Task: estimate the rev-vdW-DF2 on r2SCAN+rVV10 geometries result for Fe adatom on a free-standing 1H-MoS₂ monolayer with a V_S2 column vacancy (top and bottom S of the same column missing) (remark: not checked against measurements).
Answer: through-plane migration barrier across the sheet from the landing site 2.11 eV

Q: What does HSE06+rVV10 on r2SCAN+rVV10 geometries give for single Cr atom on suspended single-layer 1T-ZrS₂ with one V_S in the top face (remark: not checked against measurements)?
A: The penetration barrier from above, relative to the landing site is 2.84 eV and the activation energy for passing through the sheet from below, starting from the landing site is 2.62 eV.